Simulation summary

## OH-terminated a-WO3 (4.1 OH/nm²) as a model for tungsten native oxide, reaction C2H3O2* + H* → AcOH at a full inhibitor layer of acetic acid (bound by AcOH + OH* → C2H3O2* + H2O; 3.4 per nm²), 1.46 nm² cell
r²SCAN+rVV10 results
remark: this method missed its lab check on layers' densities and losses; a higher saddle may lie on the way; one patch of a glass that a learned potential made
kinetic barrier: 0.80 eV

## EtOH adsorbed on bare α-Al2O3(0001), coverage 0.73 per nm², intact
HSE06-D3//r²SCAN+rVV10 results
adsorbate binding energy E_b (more negative = stronger binding): -1.76 eV

## gas-phase dissociative ionization e⁻ + ZrCl4(NCMe) → ZrCl4 + MeCN⁺ + 2 e⁻, NCMe: acetonitrile
PBE0-D3(BJ)//ωB97X-D3(BJ) results
remark: not checked against measurements
reaction threshold energy from thermochemistry at 0 K: 12.49 eV

## a-SiO2 with a free-OH surface coverage of 1.4 groups/nm², etch step (*O)3Si(OH) + HF(g) → (*O)2SiF(OH) + *OH (HF breaking the Si-O back bond), at the Si that starts bonded to O at 1.62, O at 1.64, O at 1.64 and O at 1.66 Å, whose 1.64 Å bond breaks, 1.45 nm² cell
transition-state theory on rev-vdW-DF2//r²SCAN+rVV10 results
remark: r2SCAN+rVV10 missed its lab check on barriers; a lower adsorbed state, with the proton already passed, may exist; one patch of a glass that a learned potential made; one site of one small amorphous model; the surface is metastable, as it has a lower form
log₁₀ of the surface reaction rate constant k (s⁻¹) from the adsorbed state at 25 °C: -5.3
log₁₀ of the surface reaction rate constant k (s⁻¹) from the adsorbed state at 250 °C: 2.0
log₁₀ of the surface reaction rate constant k (s⁻¹) from the adsorbed state at 600 °C: 5.9

## polar orthorhombic Hf0.5Zr0.5O2 (space group Pca2_1) with 6.25% of the cations replaced by La and 6.25% by Ta, (001) film at 0% biaxial strain, one quasi-random Hf14Zr14La2Ta2O64 cell, single domain, axis 1 the long one and 3 along the polarization as counted from fluorite
GGA-PBEsol results
remark: not checked against measurements
elastic stiffness coefficient c44 (Voigt notation): 81 GPa
elastic stiffness coefficient c55 (Voigt notation): 79 GPa
elastic stiffness coefficient c66 (Voigt notation): 116 GPa

## fluorinated monoclinic ZrO2(-111), with 18.0 F per nm², reaction ZrI4* → Zr vacancy + ZrI4(g) at a top Zr atom (originally bonded to already come out onto the surface, 6.4 Å from its site, and has 6 F), in a rebuilt form of the surface, 1.33 nm² cell
ωB97M-V//r²SCAN+rVV10 results
remark: not checked against measurements; a state may be metastable; includes a rearrangement of the surface; the surface has many rebuilt forms, and lower ones may exist; the surface is metastable, as it has a lower form
energy change on desorption of the etch product: 2.27 eV

## pristine TiN(100), C atom (bonded to H and 2 C, and to Ti of the surface; C-C 1.48 Å, C-surface Ti 2.26 Å) of intact adsorbed pyridine, coverage 0.86 per nm²
r²SCAN on r²SCAN+rVV10 geometries results
ground-state partial charge on C from Bader analysis: -0.20 e
final-state Bader charge of C, including the core-hole charge: -1.18 e
adsorbate's uptake of Bader electrons in response to core ionisation (overstates the charge transfer): 0.64

## the reaction NH2* → NH* + H* on Mo(110)
RPBE//rev-vdW-DF2 results
transition-state energy relative to the adsorbed reactant: 0.62 eV

## In-Ga-Zn oxide (amorphous, 2:2:1 metal atomic ratio), O atom (bonded to 2 In, 1 Ga and 1 Zn; 2.66 Å from the defect) at interstitial H (charge -1; as H on metal; nearest metals In at 1.7 Å, Ga at 2.5 Å, Ga at 2.6 Å, Ga at 3.3 Å and Ga at 3.3 Å)
r²SCAN results
remark: not checked against measurements; a learned potential made the glass; the structure isn't a minimum in HSE06; usually not the lowest form at this charge; without the cell's charged background, about 0.2 eV higher per unit of positive charge; with the core hole its sign may differ
O 1s binding energy shift without final-state effects, relative to the O average in the defect-free film: 0.06 eV
initial-state contribution to the O 1s binding energy shift, referenced to the same atom with no defect present: -0.55 eV

## In-Ga-Zn oxide (amorphous, 1:2:1 metal atomic ratio), O atom (neighbours Ga at 1.85 Å (which has 4 O), Ga at 1.96 Å (5 O), Zn at 2.08 Å (5 O), In at 2.19 Å (5 O)), defect-free, quenched sample 2
HSE06 ΔSCF on r²SCAN geometries results
remark: not checked against measurements; a learned potential made the glass
O 1s XPS binding energy shift vs. the mean over O atoms in the defect-free film: 0.33 eV

## β-Si3N4 (P63/m), Ga on Si's site
r²SCAN with HSE06 band edges results
remark: may be too deep; the host's gap may be too narrow; this method missed its lab check
(-1/0) thermodynamic transition level above the valence band edge: 0.90 eV
(-1/0) thermodynamic transition level below the conduction band edge: 4.86 eV

## wurtzite AlN with Sc on 33.3% of the cation sites, with the dopants confined to every second basal plane, stress-free, Al32Sc16N48 cell, lowest unconstrained path found for polarization reversal in 48 formula units
GGA-PBEsol results
remark: not checked against measurements
activation barrier for ferroelectric switching: 70.1 meV per formula unit

## gas-phase dissociative ionization e⁻ + FeCp(NH2) → Fe(NH2) + Cp⁺ + 2 e⁻
ωB97M-V//ωB97X-D3(BJ) results
remark: not checked against measurements; a ground state's spin is unsure
reaction threshold energy from thermochemistry at 0 K: 12.15 eV

## vdW heterojunction of 1L PtSe2 on 1L GaSe with antiparallel AbbA-BaC stacking order, sites lettered from the bottom, anions in capitals, strained to a common lattice
LDA results
remark: not checked against measurements
interlayer distance between facing atomic planes: 3.023 Å
electrostatic potential offset between vacuum plateaus (top minus bottom): -136.5 mV
interlayer shear frequency ω_S in the rigid-layer model: 13.4 1/cm
layer-breathing mode (LBM) frequency for rigid layers: 27.0 1/cm

## cyclo[CH(SiI)CHCHCHCH]* → cyclo[CH(Si)CHCHCHCH]* + I* on Si-terminated IrSi(011) (b < a < c)
r²SCAN+rVV10//rev-vdW-DF2 results
remark: the same calculation in rev-vdW-DF2 missed its lab check
transition-state energy relative to the adsorbed reactant: 0.95 eV

## Ni2TaGa (Fm-3m), r2SCAN structure
r²SCAN + Boltzmann transport with a constant relaxation time results
remark: this method missed its lab check on Hall coefficients for a constant mean free path; the lattice has imaginary phonons at 295 K in one or more functionals
low-field Hall coefficient R_0 at T = 295 K: 1.61 ×10⁻¹⁰ m³/C

## In-Ga-Zn oxide (amorphous, 3:1:1 metal atomic ratio), In atom (bonded to 5 O; 3.30 Å from the defect) at an O vacancy holding two H (charge +2; as one H on metal and a hydroxyl; the missing O was bonded to 2 In and 2 Zn; nearest metals In at 2.0 Å, Zn at 2.2 Å, In at 2.4 Å, Zn at 2.7 Å and Zn at 3.1 Å)
LAK on r²SCAN geometries results
remark: such values missed their lab check, which had only other elements; a learned potential made the glass
¹¹⁵In C_Q: -275 MHz

## an O vacancy in amorphous In-Ga-Zn oxide (In:Ga:Zn = 2:1:2), 161-atom sample no. 6
r²SCAN results
remark: a learned potential made the glass; not checked against measurements
site-averaged energy over all O sites above the lowest-energy form found, q = +2, locally relaxed: 1.93 eV
σ(E) across all O sites, charge state +2, local relaxation only: 0.77 eV

## GaN(0001) with adsorbed H, reaction Ga(CH3)3(g) + H* → Ga(CH3)2* + CH4(g) (exchange with a surface group; the molecule's C atom bonds to the surface group's H atom, and the rest of the molecule stays on the surface) at a surface Ga atom, H on three top atoms in four, 1.05 nm² cell
RPBE//r²SCAN+rVV10 results
remark: not checked against measurements; other bonds change too; the product isn't quite the equation's
barrier for the back reaction of the adsorbed products: 1.08 eV

## Ru(0001) with 1.0 O per nm² on its terrace, etch step *Ru + *O → RuO(g) (the Ru is an adatom, and takes O from the terrace), 1.01 nm² cell
transition-state theory on r²SCAN+rVV10 results
remark: not checked against measurements; the products lie above the transition state
log10 of the first-order rate constant k (s⁻¹) for crossing the barrier at 25 °C: 6.1
log10 of the first-order rate constant k (s⁻¹) for crossing the barrier at 250 °C: 9.2
log10 of the first-order rate constant k (s⁻¹) for crossing the barrier at 600 °C: 10.8

## Si0.5Ge0.5(100) (2×1) reconstruction with one H on each atom of the dimers, etch step (*Si)2(*SiH)GeH + H2O2(g) → (*Si)(*SiH)GeH(OH) + *Si(OH) (H2O2 breaking the Ge-Si back bond), at a site where one Ge atom starts bonded to H at 1.54, Si at 2.40, Si at 2.41, Si at 2.44 Å, 1.22 nm² cell
HSE06-D3(BJ)//r²SCAN+rVV10 results
remark: not checked against measurements; one random arrangement of the alloy
adsorption energy of the unreacted molecule (negative = exothermic): -0.27 eV
reaction energy from the separated reactants to the product: -3.35 eV

## the reaction Ta((CH3)3CNH)(NH)* + H* → Ta(NH)* + (CH3)3CNH2* on N-terminated ε-TaN(10-11)
harmonic transition-state theory on r²SCAN+rVV10//rev-vdW-DF2 results
remark: the same calculation in rev-vdW-DF2 missed its lab check on barriers; the saddle is only one stage's, and another may be higher; DFT didn't follow the whole path
log₁₀(k_1/s⁻¹), forward step, per site with θ = 1 for each adsorbed reactant, T = 200 °C: -19.1
log₁₀(k_1/s⁻¹), forward step, per site with θ = 1 for each adsorbed reactant, T = 300 °C: -13.3
log₁₀(k_1/s⁻¹), forward step, per site with θ = 1 for each adsorbed reactant, T = 400 °C: -9.2
log₁₀(k_−1/s⁻¹), reverse step, per site with θ = 1 for each reacting adsorbate, T = 300 °C: -1.8

## MgGa2 (P6_3/mmc), r2SCAN structure
PBEsol + Boltzmann transport with a constant mean free path results
remark: not checked against measurements
transverse orbital magnetoresistance Δρ/ρ at Bλ = 100 T nm (averaged over three axes): 2.3 %
transverse orbital magnetoresistance Δρ/ρ at Bλ = 1000 T nm (averaged over three axes): 58 %
longitudinal orbital magnetoresistance Δρ/ρ at Bℓ = 100 T nm, averaged over three axes: 0.81 %
longitudinal orbital magnetoresistance Δρ/ρ at Bℓ = 1000 T nm, averaged over three axes: 13 %

## TiO2 (anatase, 16 f.u.) with Be on 1 of the Ti sites and F on 2 of the O sites, lowest arrangement found, stress-free, space group P1, the ideal anatase cell's axes a ≤ b
LDA results
remark: not checked against measurements; the cell is polar, so this may be a frozen ferroelectric's response; includes local shifts around the defects
ionic polarization P_ion (nominal charges): 4.0 μC cm⁻²

## decomposition of adsorbed SiH2N(C(CH3)(NCH3))(CH3) to adsorbed N,N'-dimethylacetamidinate and adsorbed SiH2 over Ir(111), Me-amd: N,N'-dimethylacetamidinate
rev-vdW-DF2 results
remark: not checked against measurements
reaction energy at infinite separation of the adsorbed species: -0.18 eV

## 5-layer MoS2 film in the AbA/BcB/CaC/AbA/BcB configuration, sites lettered from the bottom, anions in capitals
optB86b-vdW results
remark: not checked against measurements
unit-cell parameter frozen at the single-layer value: 3.161 Å
interlayer E_bind (per interface): 25.23 meV/Å²
electrostatic potential offset between vacuum plateaus (top minus bottom): -238.2 mV
out-of-plane polarization P_2D (positive upward): -2.109 pC/m

## La(Hf) substitutional point defect at the 180° domain wall with (010) wall plane in FE orthorhombic Pca2_1 Hf0.5Zr0.5O2, with the tetragonal pattern reversed and the polar layers in register, which is locally Pbca, cations ordered in planes that alternate along c, charge -1, defect at (0, 0, 0) of the non-polar parent's cell, one defect per 53 Å² of wall
HSE06 on r²SCAN+rVV10 geometries results
remark: not checked against measurements; uncorrected for its images' field, which can attract the wall
defect-to-DW binding energy (positive means attraction): 0.084 eV
defect energy offset between the two domains, magnitude: 0.000 eV

## cleavage of hydrogen from surface-bound CH3CHC, with CH2CHC and H both staying adsorbed, on C54-TiSi2(111) terminated by silicon
harmonic transition-state theory on optB88-vdW//rev-vdW-DF2 results
remark: the same calculation in rev-vdW-DF2 missed its lab check on barriers
log10 k_fwd (s⁻¹) at 200 °C: 0.6
log10 k_fwd (s⁻¹) at 300 °C: 2.8
log10 k_fwd (s⁻¹) at 400 °C: 4.3
log₁₀(k_−1/s⁻¹), reverse step, per site with θ = 1 for each reacting adsorbate, T = 300 °C: 5.5

## gaseous AsMe2, name: dimethylarsenic
PBE0-D3(BJ)//ωB97X-D3(BJ) results
AIE: 7.86 eV

## adsorption structure of ZrCl4 on bare, non-hydroxylated β-Ga2O3(010), coverage 0.73 per nm², intact
RPBE-D3//r²SCAN+rVV10 results
remark: not checked against measurements; the surface is metastable, as it has a lower form; at best metastable, as a reacted form is lower in r2SCAN+rVV10; a bond of the surface opens
adsorbate binding energy E_b (more negative = stronger binding): -3.05 eV

## amorphous In-Zn mixed oxide with a molar In-to-Zn ratio of 1:3, In atom (neighbours O at 2.07, 2.07, 2.16, 2.22 and 2.35 Å; nearest metal Zn at 3.16 Å; 4.99 Å from the defect) at an O vacancy (charge +1; the missing O was bonded to 2 In and 2 Zn; nearest metals Zn at 1.8 Å, In at 2.1 Å, Zn at 2.2 Å, In at 2.9 Å and Zn at 3.0 Å)
r²SCAN results
remark: not checked against measurements; a learned potential made the glass; it may ionize in a larger cell; this method's Ga and In couplings were 30 to 70% too small in two measured radicals; the isotropic part lacks core polarization; this form is never the stable one in HSE06
Fermi contact term for ¹¹⁵In: 37.5 MHz
smallest-magnitude eigenvalue of the In-115 hyperfine matrix: 35.1 MHz
¹¹⁵In A-tensor principal value (middle by absolute value): 35.5 MHz
largest-magnitude eigenvalue of the In-115 hyperfine matrix: 42.0 MHz

## amorphous In-Ga mixed oxide with a molar In-to-Ga ratio of 1:5, O atom (bonded to 3 Ga at 1.82 to 1.92 Å), defect-free, quenched sample 1
r²SCAN results
remark: such values missed their lab check; a learned potential made the glass
¹⁷O quadrupolar coupling constant C_Q: 5.55 MHz
asymmetry parameter η of the electric field gradient tensor: 0.22